Calculated properties

[r2SCAN] MnFe4Ni5 in P4/m, (110) surface, 3.9 Å film: E_surf = 2.62 J/m²
[r2SCAN] SnSi5 in Cmc21, No. 36, Ga_Si (site 2 of 5), substituted fraction x = 1/30: unit-cell edge length a = 3.907 angstrom, length of lattice vector b = 11.21 angstrom, unit-cell parameter c = 13.01 angstrom, mean dopant–neighbour distance over the 4 closest atoms = 2.430 angstrom, relative variation of the volume per atom = 0.098 %
[LDA] CaPtH4 in Immm, No. 71, (100) face, t_film = 7.7 Å: valence band maximum below the vacuum level = 5.62 eV
[LDA] IrSnSe in P21/c: conduction-band effective mass = 2.26 m_e
[r2SCAN+rVV10] CoPtNiSi3 in R3m, (11-20) surface, 3.7 Å film (remark: doubtful: the cells may differ in a second way, such as a distortion that only some of them made, so their differences needn't come from the stated change): DOS within ~0.2 eV of EF = 0.649 states/eV per atom
[r2SCAN] RuCo2CuAl4 in R-3m, No. 166, neutral V_Co, 32-atom simulation cell: DOS within ~0.4 eV of EF = 0.471 states/eV per atom
[DD-r2SCANH] SrScAgSSe2 in Cmcm, neutral Se-on-Ag antisite, 36-atom cell: calculated maximum gap around the Fermi energy = 0.943 eV, cell spin magnetic moment = 1 μ_B, largest local magnetic moment (spin contribution) = 0.212 μ_B
[PET-OMAD-S (machine-learned potential)] ZrAuInSn in Pmmm, neutral Au vacancy, 32-atom cell, from the pure elements: ΔEf = 1.07 eV